At the r2SCAN+U level, Pb2CoTaO6 in Fm-3m shows a shear modulus G of 106 GPa and an E of 269 GPa.
At the r2SCAN level, BaHfN2 in P63/mmc shows a shear modulus G of 99 GPa and an E of 244 GPa.
According to r2SCAN, monoclinic SnAgNaO$_{3}$ in C2/m has a shear modulus G of 39 GPa and an E of 103 GPa.
At the r2SCAN level, orthorhombic BeNiLu$_{2}$B$_{8}$ in Amm2 shows a shear modulus G of 164.5 GPa and an E of 387 GPa.
According to r2SCAN+rVV10, monoclinic KAsS$_{2}$ in P2$_{1}$/c (nonmagnetic calculation) has a shear modulus G of 6 GPa and an E of 15.8 GPa.
At the r2SCAN level, monoclinic Na$_{3}$Ti$_{2}$Si$_{2}$O$_{12}$P in Cc shows a shear modulus G of 59 GPa and an E of 149 GPa.
According to r2SCAN, tetragonal Sn$_{2}$PbCa$_{3}$ in P4/mmm has a shear modulus G of 26 GPa and an E of 64 GPa.
According to r2SCAN+rVV10, hexagonal Cs$_{2}$S$_{2}$ in P6$_{3}$/mmc has a shear modulus G of 9.2 GPa and an E of 23.1 GPa.
According to r2SCAN, orthorhombic CeLa$_{2}$O$_{5}$ in Imm2 (nonmagnetic calculation) has a shear modulus G of 50 GPa and an E of 132 GPa.
At the r2SCAN level, tetragonal Sc$_{4}$TbS$_{5}$ in I4/m shows a shear modulus G of 55 GPa and an E of 141 GPa.
At the r2SCAN level, trigonal Ho$_{2}$O$_{2}$CN$_{2}$ in P$\bar{3}$m1 shows a shear modulus G of 29 GPa and an E of 80 GPa.
According to r2SCAN, CsRb(N3)2 in P4/nbm has a shear modulus G of 8 GPa and an E of 22 GPa.
At the PBEsol level, cubic IrLiSb in F$\bar{4}$3m shows a shear modulus G of 21 GPa and an E of 60 GPa.
According to r2SCAN, tetragonal Au$_{2}$CaO$_{4}$ in I4$_{1}$/a has a shear modulus G of 53 GPa and an E of 138 GPa.
At the r2SCAN+U level, ZnNiF6 in R-3 shows a shear modulus G of 37 GPa and an E of 88 GPa.
At the r2SCAN+rVV10 level, NaGaI4 in Pmn21 shows a shear modulus G of 4.6 GPa and an E of 12 GPa.
At the r2SCAN level, tetragonal Sn$_{2}$PoTe in P4/mmm shows a shear modulus G of 29 GPa and an E of 71 GPa.
At the r2SCAN level, Ni4BeB4 in C2/c shows a shear modulus G of 91.4 GPa and an E of 244 GPa.
At the r2SCAN level, triclinic SrThP$_{2}$O$_{8}$ in P$\bar{1}$ shows a shear modulus G of 56 GPa and an E of 145 GPa.
According to r2SCAN, Yb2InPb2 in Cmmm has a shear modulus G of 22 GPa and an E of 57 GPa.
At the r2SCAN level, rhombohedral Ta4ErC5 in #166 shows a shear modulus G of 208 GPa and an E of 504 GPa.
According to r2SCAN, cubic BeTe in F$\bar{4}$3m has a shear modulus G of 43 GPa and an E of 103 GPa.
According to r2SCAN, rhombohedral NbEuN$_{2}$ in R$\bar{3}$m has a shear modulus G of 129.5 GPa and an E of 322 GPa.
According to r2SCAN, orthorhombic YBO$_{2}$Se in Cmc2$_{1}$ has a shear modulus G of 19 GPa and an E of 51 GPa.
According to PBEsol, trigonal Ti$_{4}$La$_{4}$SrO$_{15}$ in P$\bar{3}$c1 has a shear modulus G of 82 GPa and an E of 213 GPa.
According to r2SCAN, Nb3GeC in Cmcm has a shear modulus G of 111 GPa and an E of 284 GPa.
According to r2SCAN, tetragonal BeH$_{2}$ in I$\bar{4}$2d has a shear modulus G of 24 GPa and an E of 53 GPa.
According to r2SCAN+rVV10, rhombohedral BaSiF$_{6}$ in R$\bar{3}$ has a shear modulus G of 31.7 GPa and an E of 79.5 GPa.
At the r2SCAN level, tetragonal TiHf$_{2}$LiN$_{4}$ in I$\bar{4}$m2 shows a shear modulus G of 177.2 GPa and an E of 426 GPa.
At the r2SCAN level, LaSeF in P63/mmc shows a shear modulus G of 45 GPa and an E of 115 GPa.
At the r2SCAN level, triclinic Li$_{2}$SO$_{4}$·H$_{2}$O in P1 shows a shear modulus G of 20 GPa and an E of 51.7 GPa.
According to r2SCAN, rhombohedral Ni$_{3}$Mg$_{2}$Si in R$\bar{3}$m has a shear modulus G of 82.9 GPa and an E of 208 GPa.